formula	case	method	smallest-magnitude principal component of the carbon-13 HFC tensor [MHz]	intermediate-magnitude principal value of the ¹³C hyperfine tensor [MHz]	¹³C hyperfine principal value A_zz (largest in magnitude) [MHz]	core polarisation term of the ¹³C isotropic HFCC [MHz]
β-carborundum	Fe(Si) defect, 3C polytype, charge -1, spin 5/2, about Td symmetry, nucleus: C with 3 Si at 1.85 Å and 1 Fe at 2.00 Å, 2.0 Å from the atom with the most spin, mean of 4 alike	DFT-HSE06	0.59	0.59	8.95	-2.67
diamond (carbon)	Be(C) defect, charge 0, spin 1, about Cs symmetry, nucleus: C with 4 C at 1.50 to 1.55 Å, 1.5 Å from the atom with the most spin, mean of 2 alike, the lower in isotropic coupling's size of 2 such	DFT-HSE06	-0.73	-5.50	-6.33	-0.94